Simulation summary

At the r2SCAN on r2SCAN+rVV10 geometries level, an N atom (bonded to 2 C and Hf) of intact adsorbed Hf(NMe2)4 on bare, unpassivated (100) TiN (adsorbate coverage of 0.86 per nm²) shows a Bader charge on N in the ground state of -1.31 e.
At the B2GP-PLYP-D3(BJ)//ωB97X-D3(BJ) level, the gas-phase dissociation MoCp2(OH)2 → MoCp(OH)2 + Cp (remark: not checked against measurements; a ground state's spin is unsure) shows a bond dissociation energy (BDE) at 0 K of 2.84 eV.
At the rev-vdW-DF2//r2SCAN+rVV10 level, the pristine monoclinic ZrO₂(1̄11) slab after adding 0.8 HCl per nm² as adsorbate (cell area 1.33 nm²) shows a vacuum-level shift ΔE_vac from the unmodified surface, with the slab-interior potential as reference of 0.10 eV.
According to r2SCAN-D4//PBE0-D3(BJ), the gas-phase reaction Mo(N(CH3)2)4 → Mo(CH3NCH2)(N(CH3)2)2 + HN(CH3)2 (remark: the same calculation in ωB97M-V missed its lab check on main-group barriers; the products need a change of spin) has a one-step enthalpy of activation, 298 K of 164.4 kJ/mol.
According to PBE0-D3(BJ)//ωB97X-D3(BJ), the gas-phase ion-pair formation e⁻ + Ru(CO)(CNMe) → Ru(CO)⁺ + CNMe⁻ (as loosely held pieces) + e⁻ (CNMe: methyl isocyanide) (remark: not checked against measurements; a ground state's spin is unsure) has a thermodynamic threshold (T = 0 K) of 9.75 eV.
According to r2SCAN+rVV10, the etch step (*Si)GeF3 + H2O(g) → *SiH + GeF3(OH)(g) (H2O breaking the last Ge-Si back bond) on Si(111), with one H on each top Si atom (1.15 nm² cell) has an out-of-plane dipole change per cell at the transition state (relative to the surface before reaction, positive outwards) of 0.25 e Å, a Hirshfeld charge at the saddle point on the Si atom taking part in the reaction of 0.02 e, a Hirshfeld charge at the saddle point on the Ge atom taking part in the reaction of 0.60 e, a Hirshfeld charge at the saddle point on the O atom taking part in the reaction of -0.23 e, a Hirshfeld charge at the saddle point on the H atom taking part in the reaction of 0.02 e and an outward dipole difference per cell, μ_final − μ_initial, between the surfaces after and before the step, with any gaseous product desorbed of 0.58 e Å.
At the binary-encounter-Bethe (BEB) theory on Hartree-Fock orbitals with an ωB97M-V threshold level, gaseous RuF2(CO)4 (name: tetracarbonyldifluororuthenium) (remark: not checked against measurements; Hartree-Fock's electronic state may differ from DFT's) shows an electron-impact TICS at 70 eV of 14.9 Å², an electron-impact TICS at 100 eV of 15.8 Å², an electron-impact TICS at 200 eV of 14.1 Å², an electron-impact TICS at 500 eV of 9.14 Å² and an electron-impact TICS at 1000 eV of 5.77 Å².
According to r2SCAN, Cu [Fm-3m] (under a constant hydrostatic pressure of 4 GPa, in tension along [100], other stresses relaxed, stress and strain counted from the hydrostatic state) has a true stress at 1% tensile strain of 0.94 GPa, a true stress at 2.5% tensile strain of 2.48 GPa, a true stress at 5% tensile strain of 5.35 GPa and a true stress at 7.5% tensile strain of 8.38 GPa.
At the r2SCAN level, an O atom (bonded to 2 In and 1 Zn; 3.76 Å from the defect) at interstitial H (charge +1; as a hydroxyl; nearest metals In at 2.3 Å, Zn at 2.5 Å, In at 2.6 Å, In at 2.6 Å and In at 2.9 Å) in amorphous ternary oxide containing indium and zinc in a mole ratio of 1 to 1 (remark: such values missed their lab check; a learned potential made the glass; the sign means little, as η is near 1) shows an electric quadrupole coupling constant C_Q of the O-17 nucleus of -3.82 MHz and an electric field gradient asymmetry parameter of 1.
According to r2SCAN on HSE06 geometries, nitrogen at the oxygen position in zircon (ZrSiO₄) (charge 0, spin 1/2, about Cs symmetry, nucleus: Si with 3 O at 1.62 Å and 1 N at 1.71 Å, 1.71 Å from the atom with the most spin) (remark: the isotropic part lacks core polarization) has a Si-29 contact hyperfine constant of 35.5 MHz and a ²⁹Si anisotropic hyperfine parameter b (with A∥ = a + 2b) of 0.93 MHz.
At the r2SCAN-D4//ωB97X-D3(BJ) level, gaseous Sn(NEtMe)3 (name: tris(ethylmethylamido)tin) (remark: not checked against measurements; the ion is at best metastable) shows an AIE of 6.24 eV.
At the rev-vdW-DF2 level, the elementary step *PH₂ → *PH + *H on the Ni/Si-terminated (010) facet of NiSi in the cell setting with b < a < c (remark: not checked against measurements) shows a ΔE of reaction with adsorbates at infinite separation of -0.59 eV.
According to rev-vdW-DF2//PBE0-D3(BJ), the gas-phase reaction AlCl3 → AlCl2 + Cl (remark: not checked against measurements) has an enthalpy change for the reaction at 298 K of 460.0 kJ/mol.
According to HSE06, interstitial F next to interstitial F in wurtzite GaN [P63mc] (charge -1, spin 1/2, about Cs symmetry, nucleus: Ga with 4 N at 1.96 to 1.97 Å, 2.46 Å from the atom with the most spin) (remark: the isotropic part lacks core polarization) has a gallium-69 hyperfine parameter along the principal axis of weakest coupling of -80.0 MHz, a gallium-69 hyperfine parameter along the principal axis of second-strongest coupling of -87.5 MHz and a ⁶⁹Ga A-tensor eigenvalue of largest magnitude of -87.5 MHz.
According to r2SCAN+rVV10, non-polar orthorhombic (Pbcn) HfO2 (clamped to the polar phase's (001) plane at 0% biaxial strain, in its own lowest orientation) has a V per cation of 36.86 Å3 and a σ_in-plane, mean (+ tensile, − compressive) of 4.9 GPa.
At the r2SCAN with HSE06 band edges level, zirconium at the boron position in Al₇BN₈ [Cm] (ordered alloy) (remark: less sure for a partly filled d or f shell; the host's gap may be too narrow; this method missed its lab check) shows a trap level E_t − E_v (+/0) of 4.24 eV and a trap depth E_c − E_t (+/0) of 0.84 eV.
According to harmonic transition-state theory on r2SCAN+rVV10//rev-vdW-DF2, Al(CH₃)₂(a) + MoO₂Cl₂(a) → Al(CH₃)₂Cl(a) + MoO₂Cl(a) on a Mo(321) surface (remark: the same calculation in rev-vdW-DF2 missed its lab check on barriers; the barrier may be too low, as DFT didn't follow the whole path; a much lower path may exist) has a log₁₀(k_1/s⁻¹), forward step, per site with θ = 1 for each adsorbed reactant, T = 200 °C of -10.2, a log₁₀(k_1/s⁻¹), forward step, per site with θ = 1 for each adsorbed reactant, T = 300 °C of -6.2, a log₁₀(k_1/s⁻¹), forward step, per site with θ = 1 for each adsorbed reactant, T = 400 °C of -3.3 and a base-10 logarithm of the per-site reverse rate constant in s⁻¹ at 300 °C and unit coverages of -5.0.
According to LAK on r2SCAN geometries, a Zn atom (bonded to 5 O; to 4 O without the defect; 3.97 Å from the defect) at an O vacancy holding one H (charge +1; as H on metal; the missing O was bonded to 1 In, 1 Ga and 2 Zn; nearest metals Zn at 1.7 Å, Zn at 1.8 Å, Ga at 2.1 Å, In at 3.0 Å and Zn at 3.2 Å) in a-InGaZnO₄ (cooling rate 3 K/ps) (remark: such values missed their lab check; a learned potential made the glass; includes a lasting rearrangement of the glass) has a ⁶⁷Zn quadrupolar coupling constant C_Q of -23.9 MHz.
At the PBEsol level, wurtzite GaN with Zn on 6.25% of the cation sites and Mo on 2.08% of the cation sites (stress-free, one quasi-random Ga44Zn3MoN48 cell) (remark: the same calculation in r2SCAN+rVV10 missed its lab check) shows an ε_xx^∞ (x ⊥ c) of 6.23 and an ε∞ (E ∥ c) of 6.54.
At the LDA level, wurtzite AlN with Mg on 8.33% of the cation sites and Si on 8.33% of the cation sites (stress-free, one quasi-random Al40Mg4Si4N48 cell) shows an ε_11^S (static, ⊥ c) of 8.26 and a c-axis static dielectric constant, strain-clamped of 9.73.
At the HSE06 level, an O dangling bond (backed by one Si) near the interface of SiO2 on Si(001) (model 4) (7.4 Å into the amorphous SiO2 from interface 1) (remark: one site in one model; this method missed its lab check) shows an E_t − E_v (0/-1), Si of 0.01 eV, a trap level depth E_c − E_t for the 0/-1 transition, relative to E_c of silicon of 1.11 eV, a (0/-1) charge transition level above the a-SiO₂ VBM of 3.59 eV and a conduction band minimum of amorphous SiO₂ minus the (0/-1) charge transition level of 3.88 eV.
At the r2SCAN with HSE06 band edges level, tantalum at the zirconium position in Pb₂ZrTiO₆ [R3m] (Δμ_i = 0 for all elements, relative to the elemental phases) (remark: not checked against measurements) shows a formation energy (E_F = E_g/2) of 0.64 eV and a lowest-formation-energy charge state at midgap of 1 e.
At the PBEsol on HSE06 geometries level, interstitial phosphorus in InP (S = 1/2 center, net charge +2, symmetry ~C3v) (remark: this charge is never the stable one) shows a spin population summed over all In atoms of 0.17 electrons and a spin population summed over all P atoms of 0.83 electrons.
At the r2SCAN with half a core hole level, an O atom (neighbours Ga at 1.85 Å (which has 4 O), Ga at 1.86 Å (4 O), Ga at 1.88 Å (4 O)) in amorphous Ga2O3 (defect-free, quenched sample 2, 1 eV broadening, energy scale calibrated to ZnO's measured peak) (remark: not checked against measurements; a learned potential made the glass) shows a peak absorption cross section at the oxygen K edge (1st peak out of 3) of 1.19 Mb, an O K-edge XAS intensity at the top of peak 2 of 3 (as a cross section) of 0.91 Mb and a photoabsorption cross-section σ at the 3rd of 3 O K-edge peaks of 1.02 Mb.